r²SCAN+D3(BJ)-ATM run on ZnN6 in C2 (remark: doubtful) finished: mean electron mass = 1.44 electron masses
GLLB-SC run on Sr2HfS4 in I4/mmm finished: mean electron mass = 0.29 electron masses
DFT-PBEsol run on Na2AuCuSe2 in C2/m finished: mean electron mass = 0.23 electron masses
DFT-r2SCAN run on CuAl2Se3Cl in Cm finished: mean electron mass = 0.23 electron masses
DFT-HSE06 run on YInTe2 in Amm2 finished: mean electron mass = 0.09 electron masses
HSEsol+SOC run on Ga4BAs3Sb2 in Cm finished: mean electron mass = 0.22 electron masses
DFT-PBEsol run on NaBeP in P-6m2 finished: mean electron mass = 0.39 electron masses
r²SCAN-L run on BeHgMg2S4 in R3m finished: mean electron mass = 0.28 electron masses